The Mössbauer hyperfine parameters of 193Ir in TiNbMoIr [F-43m] was studied in DFT-r2SCAN, where its Ir Mössbauer shift δ (w.r.t. Ir metal) equals 1.55 mm/s and its Ir quadrupole splitting equals 0.00 mm/s.